Simulation summary

formula  space group  method  result  expt.
rhombohedral Li<sub>2</sub>Mn<sub>3</sub>I<sub>8</sub>  R-3m  r2SCAN+rVV10  crystallographic density D<sub>x</sub> 4.59 g cm⁻³; signed distance to the hull of all other phases (positive above) 52 meV atom⁻¹; cohesive energy of the solid 2.87 eV atom⁻¹  -
trigonal Bi<sub>4</sub>HgSe<sub>7</sub>  P-3m1  r2SCAN+rVV10  crystallographic density D<sub>x</sub> 7.85 g cm⁻³; signed distance to the hull of all other phases (positive above) 21 meV atom⁻¹; cohesive energy of the solid 2.88 eV atom⁻¹  -
triclinic Mg<sub>8</sub>V<sub>5</sub>O<sub>16</sub>  P1  r²SCAN  crystallographic density D<sub>x</sub> 4.00 g cm⁻³; signed distance to the hull of all other phases (positive above) 43 meV atom⁻¹; cohesive energy of the solid 5.65 eV atom⁻¹  -
orthorhombic Ca<sub>2</sub>GdO<sub>3</sub>  Immm  r2SCAN+rVV10  crystallographic density D<sub>x</sub> 5.70 g cm⁻³; signed distance to the hull of all other phases (positive above) 79 meV atom⁻¹; cohesive energy of the solid 6.03 eV atom⁻¹; total density of states (TDOS) at E<sub>F</sub> 0.21 per eV per atom  -
orthorhombic Cu<sub>2</sub>GeSeS<sub>2</sub>  Imm2  r²SCAN  crystallographic density D<sub>x</sub> 4.90 g cm⁻³; signed distance to the hull of all other phases (positive above) 2 meV atom⁻¹; cohesive energy of the solid 3.73 eV atom⁻¹  -
cubic ordered Mg<sub>0.25</sub>Hg<sub>0.75</sub>Te  P-43m  r2SCAN+rVV10  crystallographic density D<sub>x</sub> 6.86 g cm⁻³; signed distance to the hull of all other phases (positive above) 13 meV atom⁻¹; cohesive energy of the solid 2.12 eV atom⁻¹  -
monoclinic Bi<sub>2</sub>NiMnO<sub>6</sub>  P2<sub>1</sub>/c  r²SCAN  crystallographic density D<sub>x</sub> 9.06 g cm⁻³; cohesive energy of the solid 4.44 eV atom⁻¹  -
orthorhombic Pd<sub>3</sub>Sn<sub>2</sub>  Ibam  r²SCAN  crystallographic density D<sub>x</sub> 9.86 g cm⁻³; signed distance to the hull of all other phases (positive above) 95 meV atom⁻¹; cohesive energy of the solid 4.19 eV atom⁻¹; total density of states (TDOS) at E<sub>F</sub> 0.41 per eV per atom  Pd3Sn2 (stannopalladinite): density = 10.2 g/cm³
MgP2O6  C2/c  r2SCAN+rVV10  crystallographic density D<sub>x</sub> 2.91 g cm⁻³; signed distance to the hull of all other phases (positive above) 6 meV atom⁻¹; cohesive energy of the solid 5.52 eV atom⁻¹  MgP2O6 (amorphous): density = 2.43 g/cm³ (melt-quenched glass)
orthorhombic La<sub>3</sub>Sb<sub>2</sub>Te  Immm  r2SCAN+rVV10  crystallographic density D<sub>x</sub> 6.33 g cm⁻³; signed distance to the hull of all other phases (positive above) -4 meV atom⁻¹; cohesive energy of the solid 5.14 eV atom⁻¹; total density of states (TDOS) at E<sub>F</sub> 0.35 per eV per atom  -
triclinic Sc<sub>17</sub>OsMo<sub>3</sub>O<sub>36</sub>  P1  r²SCAN  crystallographic density D<sub>x</sub> 4.70 g cm⁻³; signed distance to the hull of all other phases (positive above) 41 meV atom⁻¹; cohesive energy of the solid 6.77 eV atom⁻¹  -
tetragonal W<sub>8</sub>Cr  I4/mmm  r²SCAN  crystallographic density D<sub>x</sub> 18.16 g cm⁻³; signed distance to the hull of all other phases (positive above) 69 meV atom⁻¹; cohesive energy of the solid 7.40 eV atom⁻¹; total density of states (TDOS) at E<sub>F</sub> 0.39 per eV per atom  -
rhombohedral Nb<sub>3</sub>W<sub>5</sub>  R3m  r²SCAN  crystallographic density D<sub>x</sub> 15.05 g cm⁻³; signed distance to the hull of all other phases (positive above) -1 meV atom⁻¹; cohesive energy of the solid 7.45 eV atom⁻¹; total density of states (TDOS) at E<sub>F</sub> 0.44 per eV per atom  -
CaNi6Ge4  P-6m2  r²SCAN  crystallographic density D<sub>x</sub> 7.64 g cm⁻³; signed distance to the hull of all other phases (positive above) 3 meV atom⁻¹; cohesive energy of the solid 4.53 eV atom⁻¹; total density of states (TDOS) at E<sub>F</sub> 0.43 per eV per atom  -
V5Si3  I4/mcm  GGA-PBEsol  crystallographic density D<sub>x</sub> 5.56 g cm⁻³; signed distance to the hull of all other phases (positive above) -69 meV atom⁻¹; total density of states (TDOS) at E<sub>F</sub> 0.63 per eV per atom  density = 5.33 g/cm³ (tetragonal, W5Si3 type, high-temperature phase)
Zn4B6O12Se  I-43m  r2SCAN+rVV10  crystallographic density D<sub>x</sub> 4.42 g cm⁻³; signed distance to the hull of all other phases (positive above) -24 meV atom⁻¹; cohesive energy of the solid 5.82 eV atom⁻¹  -
hexagonal Sc<sub>2</sub>Cu<sub>17</sub>  P6<sub>3</sub>/mmc  r²SCAN  crystallographic density D<sub>x</sub> 7.95 g cm⁻³; signed distance to the hull of all other phases (positive above) 37 meV atom⁻¹; cohesive energy of the solid 3.98 eV atom⁻¹; total density of states (TDOS) at E<sub>F</sub> 0.45 per eV per atom  -
Cs2In4O7  P-31m  r²SCAN  crystallographic density D<sub>x</sub> 6.55 g cm⁻³; signed distance to the hull of all other phases (positive above) 21 meV atom⁻¹; cohesive energy of the solid 4.11 eV atom⁻¹  -
cubic Ta<sub>63</sub>VN<sub>64</sub>  Fm-3m  GGA-PBEsol  crystallographic density D<sub>x</sub> 15.28 g cm⁻³; signed distance to the hull of all other phases (positive above) 296 meV atom⁻¹; total density of states (TDOS) at E<sub>F</sub> 0.39 per eV per atom  -
AgMnVO4  Pnma  r2SCAN+rVV10  crystallographic density D<sub>x</sub> 5.41 g cm⁻³; signed distance to the hull of all other phases (positive above) 79 meV atom⁻¹; cohesive energy of the solid 5.26 eV atom⁻¹  -
monoclinic Hg<sub>2</sub>CdTe<sub>3</sub>  Cc  r2SCAN+rVV10  crystallographic density D<sub>x</sub> 7.15 g cm⁻³; signed distance to the hull of all other phases (positive above) 4 meV atom⁻¹; cohesive energy of the solid 2.00 eV atom⁻¹  -
trigonal Zn<sub>3</sub>GaO<sub>3</sub>N  P3m1  r²SCAN  crystallographic density D<sub>x</sub> 5.83 g cm⁻³; signed distance to the hull of all other phases (positive above) 5 meV atom⁻¹; cohesive energy of the solid 3.96 eV atom⁻¹  -
Cu2SiTeSe2  Imm2  r²SCAN  crystallographic density D<sub>x</sub> 5.44 g cm⁻³; signed distance to the hull of all other phases (positive above) 25 meV atom⁻¹; cohesive energy of the solid 3.57 eV atom⁻¹  -
monoclinic BiCu<sub>4</sub>Al<sub>7</sub>O<sub>16</sub>  P2/m  r2SCAN+U  crystallographic density D<sub>x</sub> 5.38 g cm⁻³; signed distance to the hull of all other phases (positive above) 140 meV atom⁻¹  -